Simulation summary

TiO (P-62m), (10-11) surface, 7.1 Å film / r²SCAN / workfunction: 3.5 eV; vs experiment: TiO (phase not stated): work function 4.7 eV (photoemission spectroscopy)